Calculated properties

Task: estimate the RPBE on r2SCAN geometries result for Hf substituting for Ru in amorphous Ru50Ti50 (average over sites) (remark: not checked against measurements; a learned potential made the glass; some hops end in hardly any well; only 2 sites gave a value; sites were chosen for an easy hop of the host's atom).
Answer: barrier to hop into a neighbouring Ru vacancy 0.32 eV

Task: estimate the PBEsol on r2SCAN geometries result for Hf substituting for Ru in amorphous Ru70Ta30 (average over sites) (remark: not checked against measurements; a learned potential made the glass; only 2 sites gave a value; sites were chosen for an easy hop of the host's atom).
Answer: barrier to hop into a neighbouring Ru vacancy 0.17 eV